Computed values

1. Sr2Zr3O8 [C2/m, monoclinic]: r2SCAN meta-GGA cell volume per atom 15 Å³/atom
2. CoAg2Al2 [Imm2]: r2SCAN meta-GGA cell volume per atom 15 Å³/atom
3. WTi2S6 [P-6m2, hexagonal]: r²SCAN+D3(BJ) cell volume per atom 19 Å³/atom
4. Sr2BiSbO6 [R-3, rhombohedral], at 8 GPa: r2SCAN meta-GGA cell volume per atom 14 Å³/atom
5. Co2NiAl5 [I4mm, tetragonal], +2.4% uniaxial strain along [100]: r2SCAN meta-GGA cell volume per atom 12 Å³/atom
6. SrPtS2O [Cmcm, orthorhombic]: DFT (PBEsol) cell volume per atom 19 Å³/atom
7. Cs2HfI3Cl3 [Fmm2, orthorhombic]: DFT (PBEsol) (remark: doubtful: two programs disagree under PBEsol) cell volume per atom 38 Å³/atom
8. zirconium monoboride (ZrB) [Pnma, orthorhombic]: r2SCAN meta-GGA cell volume per atom 14 Å³/atom
9. BiSbTe [Pnma, orthorhombic]: r2SCAN meta-GGA cell volume per atom 35 Å³/atom
10. ilmenite-type zinc metatitanate, +3% biaxial strain in the (0001) plane: HSE06 hybrid DFT cell volume per atom 11 Å³/atom
11. Ga2SbAs [Cm], Cm order with 54% unlike pairs: DFT (PBEsol) cell volume per atom 26 Å³/atom
12. BaAg2SnSe3Te [P1, triclinic], -3% biaxial strain in the (001) plane: MS-B86bl cell volume per atom 30 Å³/atom